First-principles data

ordered CaGa₂.₅Al₁.₅ in P4̄m2, neutral aluminum on the gallium site (site 3 of 4), 30-atom cell, from the pure elements by GGA-PBEsol -> energy of formation 0.2 eV
Ruddlesden-Popper Sr₃Mn₂O₇, neutral manganese-site vacancy, 48-atom cell, from the pure elements by r²SCAN (remark: not the ground state) -> energy of formation 9.8 eV
Ga₆As₅Sb in Pm, neutral copper interstitial defect, 48-atom cell, from the pure elements by HSE (remark: doubtful: it includes the strain energy of another functional's geometry) -> energy of formation 2.2 eV
Co₃Ni in P6₃/mmc, neutral hydrogen interstitial defect, 24-atom cell, Co-rich by GGA-PBEsol -> energy of formation 0.0 eV
PdAu₃Al in C2/m, neutral native gold interstitial, 30-atom cell, from the pure elements by LDA (remark: doubtful: it includes the strain energy of another functional's geometry) -> energy of formation 1.8 eV
Si6C5Ge in C222, neutral Si-on-Ge antisite, 48-atom cell, from the pure elements by GGA-PBEsol (remark: doubtful: the cell isn't fully relaxed) -> energy of formation -0.3 eV
NaAcFeH6 in P3m1, neutral H vacancy (site 1 of 2), 27-atom cell, from the pure elements by r²SCAN -> energy of formation 1.3 eV
Ti₂Co₂Ni₂GaAl in P4̄m2, neutral titanium-site vacancy (site 2 of 2), 32-atom cell, from the pure elements by PET-OMat-S (machine-learned potential) -> energy of formation 2.8 eV
Sc₃InGa₂N₆ in Amm2, neutral gallium-site vacancy (site 2 of 2), 24-atom cell, from the pure elements by HSE (remark: doubtful: it includes the strain energy of another functional's geometry) -> energy of formation 6.4 eV
Mg₂Zn₃S₄Te in Cm, neutral copper interstitial defect, 30-atom cell, from the pure elements by HSE (remark: doubtful: it includes the strain energy of another functional's geometry) -> energy of formation 1.8 eV
In₂Ga₃P₂Sb₃ in Cm, neutral gallium on the indium site (next to 2 P and 2 Sb), 30-atom cell, from the pure elements by HSE (remark: doubtful: it includes the strain energy of another functional's geometry) -> energy of formation 0.0 eV
Ni2ZnAl2 in P-3m1, neutral Ni vacancy, 30-atom cell, from the pure elements by SCAN (remark: doubtful: it includes the strain energy of another functional's geometry) -> energy of formation 1.6 eV
Y₃AlN in Cmcm, neutral yttrium-site vacancy (14-fold site), 30-atom cell, from the pure elements by PET-OMAD-S (machine-learned potential) -> energy of formation 2.4 eV
Zr3TiN4 in Cmmm, neutral N interstitial, 32-atom cell, from the pure elements by MS0 (remark: doubtful: it includes the strain energy of another functional's geometry) -> energy of formation 2.7 eV
WMo₃Se₂Te₆ in Cm, neutral selenium-site vacancy (site 1 of 2), 24-atom cell, from the pure elements by r2SCAN+rVV10 -> energy of formation 3.6 eV
AsSeCl in C2/m, neutral chlorine on the selenium site, 36-atom cell, from the pure elements by HSE06+D3(BJ) (remark: doubtful: it includes the strain energy of another functional's geometry) -> energy of formation 0.3 eV